formula & symmetry & system & theory & remark & ω$_{max}$(Γ) [cm⁻¹] \\
\hline
Lu$_{2}$BiSbO$_{6}$ & R3 & (0001) biaxial strain, ε = +1% & PBEsol & without LO-TO splitting & 643 \\
Be6S5O & P31m & -0.8% biaxial strain in the (0001) plane & r²SCAN & without LO-TO splitting & 681 \\